First-principles data

An isolated sheet of LuOBr (bilayer, parallel stacking, Br over Lu) was studied in vdW-DF-C09, where its computed band gap equals 3.6 eV.
Within LDA, HgCdO2 (Pmma, no. 51) (m/n superlattice, m = 1, n = 1) (remark: doubtful) is found to have a computed band gap of 0.0 eV.